Simulation summary

elemental silicon, Al–O complex (Al_{Si}–O_{i}), charge +1, C2v symmetry, local vibrational mode: the 2nd highest of 3, an asymmetric Si-Al-Si stretch / RPBE at r²SCAN's lattice / harmonic wavenumber for a supercell of 64 lattice sites with single-k-point sampling 539 1/cm
ZrO2:Sb (Pca2₁, 12.5% cation-site substitution, 3.12% of O sites vacant for charge balance), fully relaxed, one Zr28Sb4O62 special quasirandom structure (SQS), single-domain, x_1 along the long axis and x_3 along P, with P referenced to fluorite / DFT-HSE06 (remark: not checked against measurements) / elastic stiffness constant C11 222 GPa / elastic stiffness constant C22 304 GPa / elastic stiffness constant C33 295 GPa / elastic stiffness constant C23 89 GPa / elastic stiffness constant C13 69 GPa / elastic stiffness constant C12 103 GPa
amorphous In-Ga oxide (In:Ga = 1:1), In atom (with a share of the trapped electrons; neighbours O at 2.06, 2.12, 2.12 and 2.42 Å; nearest metal In at 3.03 Å; 1.76 Å from the defect) at an O vacancy (charge 0; the missing O was bonded to 3 In; nearest metals In at 1.8 Å, In at 2.0 Å, In at 2.0 Å, Ga at 3.2 Å and In at 3.6 Å) / DFT-r2SCAN (remark: not checked against measurements; a learned potential made the glass; with the core hole its sign may differ) / initial-state In 1s core-level binding energy shift relative to the In average in the defect-free film 0.32 eV / change in the atom's initial-state In 1s binding energy on introducing the defect 0.66 eV
C11b moly disilicide / TASK (remark: not checked against measurements) / a-axis ρ₀λ figure of merit in the constant-mean-free-path approximation 66.2 ×10⁻¹⁶ Ω m² / product of bulk resistivity and electron mean free path for current along c, with constant mean free path 53.0 ×10⁻¹⁶ Ω m² / ρλ averaged over directions at constant λ 61.1 ×10⁻¹⁶ Ω m²
SF6 on hydroxylated rutile SnO2(110) (4.7 terminal OH, 4.7 bridging OH per nm²), intact molecule, surface coverage 0.78 nm^-2 / RPBE-D3//r²SCAN+rVV10 (remark: not checked against measurements; depends on the slab's thickness) / adsorption energy, defined as E(adsorbate/surface) − E(surface) − E(free adsorbate) -0.21 eV
RuO(EtCp) adsorbed on Ru(10-15) / optB88-vdW//rev-vdW-DF2 (remark: the same calculation in rev-vdW-DF2 missed its lab check) / reaction energy to form it from solid ruthenium and gaseous CH4, H2O and H2 4.50 eV
isolated neutral Mo–Pt atom pair, ΔE = E_pair − ΣE_atom, lowest electronic state identified / scalar-relativistic LDA (remark: not checked against measurements; lacks spin-orbit coupling, which matters here) / interatomic potential at 1.1 Å 145.9 eV / interatomic potential at 1.2 Å 88.33 eV / interatomic potential at 1.3 Å 52.73 eV / interatomic potential at 1.4 Å 30.31 eV / interatomic potential at 1.5 Å 16.36 eV / interatomic potential at 1.6 Å 7.761 eV
gas-phase reaction SbMe2(tBu) → SbMe2 + tBu / a collision-limit estimate on ωB97M(2)//PBE0-D3(BJ) (remark: not checked against measurements) / upper-bound log10 k(p→∞) at 200 °C, with k in s⁻¹ -4.7 / upper-bound log10 k(p→∞) at 300 °C, with k in s⁻¹ -0.5 / upper-bound log10 k(p→∞) at 400 °C, with k in s⁻¹ 2.5
β-Ga2O3 (C2/m) with Zr on 1.67% of the Ga sites (6.3×10²⁰ cm⁻³), periodic array of neutral dopants, site beside 6 O, at the undoped r2SCAN lattice, no spin-orbit coupling / TASK on r²SCAN geometries (remark: not checked against measurements) / theoretical energy gap of the pure host crystal 4.060 eV
encounter complex of InCl3 and SiF2 preceding the gas-phase insertion that yields In(SiClF2)Cl2, S = 0 / ωB97X-D3(BJ) / ΔS(298 K, 1 bar) relative to separated reactants -146.6 J/(mol K) / In···F separation in the additional bonding contact between the reactants 2.22 Å / In-F Mayer bond order (extra bond between the reactants) 0.25 / Hirshfeld partial charge summed over the first reactant's atoms 0.04 e
amorphous oxide with a metal composition of In:Ga:Zn = 3:1:2, O atom (bonded to 3 In and 1 Ga; 3.84 Å from the defect) at interstitial H (charge -1; as H on metal; nearest metals Ga at 1.7 Å, In at 1.9 Å, Zn at 2.2 Å, Ga at 3.0 Å and In at 3.4 Å) / HSE06 on r²SCAN geometries (remark: such values missed their lab check; a learned potential made the glass; the structure isn't a minimum in HSE06; usually not the lowest form at this charge) / ¹⁷O quadrupole coupling constant (C_Q) -2.31 MHz
a-Si3N4 with 4.3 NH2/nm² and 4.3 NH/nm², reaction N-H* + SiMe3(NHSiMe3) → N-SiMe3* + SiMe3(NH2) (SiMe3(NHSiMe3) = hexamethyldisilazane), 1.16 nm² of surface per supercell / optB88-vdW//r²SCAN+rVV10 (remark: r2SCAN+rVV10 missed its lab check on barriers; its edge-sharing tetrahedra may be unusually reactive; one patch of a glass that a learned potential made; the slab has a lower form) / activation barrier from the adsorbed state 1.73 eV / transition-state energy referenced to the reactants at infinite separation 0.73 eV
bare TiN(100), reaction imidazole → C3H3N2* + H* (by C-H scission, with the H going to the surface's N), 1.16 nm² cell / RPBE//r²SCAN+rVV10 (remark: r2SCAN+rVV10 missed its lab check on barriers; its electronic state is in doubt) / activation barrier from the adsorbed state 1.27 eV / transition-state energy referenced to the reactants at infinite separation 1.00 eV
reactant complex of the gas-phase abstraction Ni(tmeda)Cl2 + SiH3 → Ni(tmeda)Cl + SiH3Cl, doublet; tmeda: tetramethylethylenediamine / ωB97X-D3(BJ) / sum of atomic spin populations over the first reactant 1.15
gaseous CBr3I, name: tribromoiodomethane / PBE0-D3(BJ)//ωB97X-D3(BJ) / vertical ionization energy 9.35 eV
β-gallium sesquioxide, interstitial Au diffusion, path: the lowest for long-range travel along one line, charge +1 / DFT-HSE06 (remark: not checked against measurements) / lowest eigenvalue of the saddle-point elastic dipole tensor relative to the orientation-averaged ground state (positive for lattice expansion) -2.9 eV / intermediate principal component of the activation elastic dipole, saddle point minus orientation-averaged ground state (positive if it expands the crystal) -0.5 eV / largest principal value of the saddle-point elastic dipole tensor relative to the orientationally averaged ground-state dipole tensor (positive for lattice expansion) 3.4 eV